Computed values

SCAN0 run on RuSrTeO6 (P-31m) (remark: doubtful: it includes the strain energy of another functional's geometry) finished: relative energy vs. P312 ordering = 367.3 meV per atom
MS-PBEl run on CuBaTeO6 (P-31c) (remark: doubtful: it includes the strain energy of another functional's geometry) finished: relative energy vs. P312 ordering = -0.595 meV per atom
PET-OMat-S (machine-learned potential) run on PtTiSnSe6 (P-31c) (remark: doubtful: it includes the strain energy of another functional's geometry) finished: relative energy vs. P312 ordering = -4.003 meV per atom
SevenNet-l3i5 (machine-learned potential) run on VTaSnS6 (P-31c) (remark: doubtful: it includes the strain energy of another functional's geometry) finished: relative energy vs. P312 ordering = 0.354 meV per atom